DFT results

At the r2SCAN meta-GGA level, the (111) face of Y₃BiO₆ (Ia-3, cubic) shows a surface energy of 0.81 J/m2.

According to r2SCAN meta-GGA, the (10-11) face of ScCuSb (R3m, rhombohedral) has a surface energy of 1.26 J/m2.

At the r2SCAN meta-GGA level, the (021) face of thallium nickelate (Pnma, orthorhombic) shows a surface energy of 1.19 J/m2.

According to r2SCAN meta-GGA, the (10-14) face of ScZr₃Fe₂Al₆ (R3m, rhombohedral) has a surface energy of 1.94 J/m2.

At the r2SCAN+rVV10 level, the (101) face of Sc₆Cu₂O (P2₁/c, monoclinic) shows a surface energy of 1.82 J/m2.

At the r2SCAN meta-GGA level, the (100) surface of FeAl3Si2 (Pbcn) (no spin) shows a surface energy of 1.42 J/m2.

According to r2SCAN meta-GGA, the (01-12) face of BST50 (R3m, rhombohedral) (remark: may be polar) has a surface energy of 1.22 J/m2.

At the r2SCAN meta-GGA level, the (001) face of AgNb₂Se₄ (Cmcm, orthorhombic) shows a surface energy of 0.42 J/m2.

According to r2SCAN meta-GGA, the (310) face of SrCu₉Si₄ (I4/mcm, tetragonal) has a surface energy of 1.54 J/m2.

At the r2SCAN meta-GGA level, the (0001) face of RbBiO₃ (R-3, rhombohedral) shows a surface energy of 0.21 J/m2.

At the r2SCAN meta-GGA level, the (21-34) face of ordered In₁.₅Al₀.₅O₃ (R-3, rhombohedral) shows a surface energy of 1.37 J/m2.

At the r2SCAN meta-GGA level, the (01-12) surface of Ba2SrMgTa2O9 (P-3m1) (remark: may be polar) shows a surface energy of 1.73 J/m2.

At the r2SCAN meta-GGA level, the (-111) surface of Rb16B8O21 (P1) (remark: may be polar) shows a surface energy of 0.44 J/m2.

According to r2SCAN+rVV10, the (001) face of silicon dichloride (Pnma, orthorhombic) has a surface energy of 0.08 J/m2.

According to r2SCAN+rVV10, the (110) face of Mg₂HfO₄ (P4₁22, tetragonal) has a surface energy of 1.52 J/m2.

According to DFT (PBEsol), the (20-21) surface of U2Co3Be (P63/mmc) (no spin) has a surface energy of 2.64 J/m2.

At the r2SCAN meta-GGA level, the (100) face of Ca₅Ge₃O₁₁ (C2/m, monoclinic) (remark: perhaps lowered by a distortion) shows a surface energy of 0.83 J/m2.

According to r2SCAN meta-GGA, the (001) surface of Pd9Au2Hg2InSb2 (Amm2) has a surface energy of 0.76 J/m2.

According to r2SCAN meta-GGA, the (11-29) face of Mg₂Ni₃Pt (R-3m, rhombohedral) has a surface energy of 1.77 J/m2.

According to r2SCAN meta-GGA, the (310) surface of Mg2Zn (Ibam) has a surface energy of 0.87 J/m2.

According to r2SCAN+rVV10, the (100) surface of PtTe5 (P2/m) has a surface energy of 0.40 J/m2.

At the r2SCAN+rVV10 level, the (4-3-11) surface of KBa6CaBi3Te3 (R3) shows a surface energy of 0.56 J/m2.

At the r2SCAN meta-GGA level, the (211) face of Ac₃InN (Pm-3m, cubic) (remark: perhaps lowered by a distortion) shows a surface energy of 0.80 J/m2.

At the r2SCAN+U level, the (010) face of Na₂Ca₆Mn₈H₃Si₁₅BO₄₅ (P1, triclinic) shows a surface energy of 0.71 J/m2.

According to r2SCAN+rVV10, the (10-1) face of MgCdIn₂I₆ (P2₁/m, monoclinic) has a surface energy of 0.21 J/m2.

At the r2SCAN meta-GGA level, the (12-32) surface of RaPb2TeSe2 (P-3m1) shows a surface energy of 0.32 J/m2.

At the r2SCAN meta-GGA level, the (110) face of Cs₂P₂S₆ (Immm, orthorhombic) shows a surface energy of 0.08 J/m2.

According to r2SCAN meta-GGA, the (110) face of WSi (P4/nmm, tetragonal) has a surface energy of 2.47 J/m2.

According to r2SCAN meta-GGA, the (103) face of PtIr₂O₆ (P4₂/mnm, tetragonal) has a surface energy of 1.80 J/m2.

At the r2SCAN+rVV10 level, the (2-10) surface of LiGdHg6Cd4Te4Se8 (P1) shows a surface energy of 0.31 J/m2.

At the r2SCAN+U level, the (10-2) face of ordered W₀.₅Mo₀.₅O₃ (P2₁, monoclinic) shows a surface energy of 0.44 J/m2.

According to r2SCAN+rVV10, the (-123) face of Tl₅Cu₄Sc₁₀S₂₀ (P-1, triclinic) has a surface energy of 0.58 J/m2.